* melt-quenched amorphous InGaZnO₄ (quench rate 270 K/ps), In atom (bonded to 5 O; 3.90 Å from the defect) at an O vacancy holding two H (charge 0; as two H on metals; the missing O was bonded to 3 Zn; nearest metals Zn at 1.6 Å, Zn at 2.1 Å, Zn at 2.3 Å, Zn at 3.1 Å and In at 3.7 Å): r²SCAN (remark: such values missed their lab check, which had only other elements; a learned potential made the glass) ¹¹⁵In nuclear quadrupole coupling constant (C_Q) -233 MHz, quadrupolar asymmetry parameter ηQ 0.71